With optB88-vdW, we obtain for the (10-10) surface of AgMnSe2 [P-3m1] (13.0 Å film) an average DOS within approximately ±0.2 eV of the Fermi level of 0.348 states/eV per atom, an electron spin polarization in an energy window around EF of 99.18 % and a largest on-site spin moment of 4.085 μ_B.
With DFT (PBEsol), we obtain for the (11-20) surface plane of ZnCr2C [R-3m] (7.0 Å thick film) an average DOS within approximately ±0.2 eV of the Fermi level of 0.847 states/eV per atom, an electron spin polarization in an energy window around EF of 25.60 % and a largest on-site spin moment of 2.313 μ_B.
With vdW-DF-cx, we obtain for a film, in (11-20) orientation, of PdBa2Ge (ca. 9 Å thick, in the ordered crystal's own setting, outermost Pd sites occupied by Au) an average DOS within approximately ±0.2 eV of the Fermi level of 0.477 states/eV per atom.
Calculations on a sheet of TaWMo3S10 [Cm] (2 layers) with r2SCAN+D3(BJ) yield an average DOS within approximately ±0.2 eV of the Fermi level of 0.238 states/eV per atom.
Calculations on the (010) surface plane of Zn4Au2Mg3 [C2/m] (8.5 Å thick film) with DFT (r2SCAN) (remark: doubtful) yield an average DOS within approximately ±0.2 eV of the Fermi level of 0.452 states/eV per atom.
Calculations on the (100) surface of RhAu4 [I4/m] (9.5 Å film) with DFT (r2SCAN) yield an average DOS within approximately ±0.2 eV of the Fermi level of 0.933 states/eV per atom.
Calculations on AlPt2Ti [P4/mmm] with DFT (PBEsol) yield an average DOS within approximately ±0.2 eV of the Fermi level of 0.672 states/eV per atom, an average band velocity magnitude at EF of 3.635 10⁵ m/s, a G_VRH of 76.39 GPa, a Hill-averaged Young's modulus of 204.4 GPa, a stiffness matrix element C11 of 278.6 GPa and a stiffness matrix element C12 of 155.2 GPa.
Calculations on the (11-20) surface plane of ordered Zr0.5Ti0.5As [R3m] (7.3 Å thick film) with MS-B86bl yield an average DOS within approximately ±0.2 eV of the Fermi level of 0.563 states/eV per atom.